Simulation summary

r2SCAN meta-GGA run on PrAcN2 (No. 186) finished: ρ = 7.08 g/cc
r2SCAN meta-GGA run on Ba2CdP2 (No. 36) finished: ρ = 4.84 g/cc, formation energy ΔE_cp relative to the most competing phases = -57 meV/atom, crystal binding energy relative to isolated atoms = 3.47 eV/atom